{"formula": "Mn3SbAs", "sg": "P3m1", "xc": "HSE06+D3", "maximum magnetic moment on an individual atom [Bohr magnetons]": 4.44, "magnetic polarization J [T]": 0.00}
{"formula": "titanium tantalum carbide (Ti3TaC)", "sg": "C2/m", "xc": "r²SCAN", "formation energy from the elements [eV/atom]": -0.35}
{"formula": "ZnGa2GeN4", "sg": "Cmc21", "xc": "r²SCAN", "ρ [g/cc]": 6.10, "E_coh [eV/atom]": 4.25}
{"formula": "GaVO4 (gallium vanadate)", "sg": "I-4", "xc": "r²SCAN", "volume expansion upon Li insertion [%]": -22.2, "average lithium insertion voltage [V]": 2.22, "average binding energy Eb of Li inserted into the lattice voids [eV]": 2.22, "number of Li atoms inserted per formula unit": 1, "energy above competing phases after full Li insertion [meV atom⁻¹]": 145}
{"formula": "Y3SbO7", "sg": "Amm2", "xc": "r2SCAN+rVV10", "ρ [g/cc]": 5.71, "E_coh [eV/atom]": 6.51}
{"formula": "hafnium titanium nitride (HfTi2N4)", "sg": "R-3m", "xc": "r²SCAN", "computed bandgap [eV]": 0.84}
{"formula": "Hf2TaC2N", "sg": "P4/nmm", "xc": "r²SCAN", "modulus of elasticity in shear [GPa]": 202, "E-modulus [GPa]": 489}
{"formula": "zinc iron vanadium oxide (ZnFeVO5)", "sg": "C2/c", "xc": "r2SCAN+U", "formation energy from the elements [eV/atom]": -1.96}
{"formula": "platinum copper antimonide (Pt4CuSb3)", "sg": "Cmcm", "xc": "r2SCAN+rVV10", "total magnetic moment per atom [μB/atom]": 0.00}
{"formula": "Al2GeO5", "sg": "C2/c", "xc": "r²SCAN", "ρ [g/cc]": 4.76, "formation energy with respect to competing phases [meV atom⁻¹]": 29, "E_coh [eV/atom]": 5.89}
{"formula": "MgIr2Zn5", "sg": "P4/mmm", "xc": "r²SCAN", "incompressibility [GPa]": 152}
{"formula": "barium yttrium magnesium carbide (BaY2Mg2C3)", "sg": "P4mm", "xc": "r²SCAN", "remark": "the magnetic order is undecided", "total magnetic moment per atom [μB/atom]": 0.03}